Simulation summary

PBEsol (partly with r2SCAN force constants) + T-matrix and Boltzmann transport predicts that a Mn_Si center in zincblende SiC (q = +1, 2 unpaired spins, without phonon-carrier scattering) (remark: the same calculation in r2SCAN missed its lab check on dopants that give free carriers; the defect's scattering is probably a little low; leaves out scattering by the defect's spin or reorientation; may not be converged in the phonon mesh; from a small supercell, whose images affect the defect strongly) has a lattice thermal conductivity at 300 K for a defect concentration of 1 × 10¹⁷ cm⁻³ of 482 W/(m K), a lattice component of the thermal conductivity at 300 K with 1 × 10¹⁸ defects per cm³ of 474 W/(m K), a phonon contribution to the thermal conductivity at 300 K with 1 × 10¹⁹ defects per cm³ of 417 W/(m K), a κ_latt(300 K) at a defect concentration of 1×10²⁰ cm⁻³ of 258 W/(m K) and a phonon thermal conductivity at 300 K and a defect density of 1 × 10²¹ cm⁻³ of 119 W/(m K).